First-principles data

C2H6Cd3I6N2O2 (Pnnm) was studied in r2SCAN+rVV10, where its theoretical minimum direct energy gap equals 2.91 eV and its theoretical electronic band gap Eg with SOC included equals 2.63 eV.
Os6La4O19 (I23, no. 197) was studied in hybrid DFT (HSE06), where its theoretical minimum direct energy gap equals 0.53 eV.
RhSmO3 (Pnma, no. 62) was studied in hybrid DFT (HSE06) (remark: 4f levels left out), where its theoretical minimum direct energy gap equals 2.40 eV.
Within DFT (r2SCAN), KYC8O8 (P4/mcc) is found to have a theoretical minimum direct energy gap of 2.66 eV.
Within hybrid DFT (HSE06), V2EuO6 (C2/m, no. 12) is found to have a theoretical minimum direct energy gap of 0.25 eV.
Within r2SCAN+rVV10, ReCO4N3H6 (P-1, no. 2) is found to have a theoretical minimum direct energy gap of 4.01 eV and a theoretical electronic band gap Eg with SOC included of 3.96 eV.
Within r2SCAN+U+rVV10, RbTlFeBr4 (P21) is found to have a theoretical minimum direct energy gap of 2.83 eV and a theoretical electronic band gap Eg with SOC included of 2.73 eV.
Within r2SCAN+rVV10, DyTbNa2Te4 (P2/m, no. 10) (remark: 4f levels left out) is found to have a theoretical minimum direct energy gap of 1.42 eV, a theoretical electronic band gap Eg with SOC included of 1.11 eV and a theoretical Eg^dir (with SOC) of 1.11 eV.